* cubic CsY(SeO$_{3}$)$_{2}$ (space group Pa-3, #205): hybrid DFT (HSE06) calculated energy gap 5.57 eV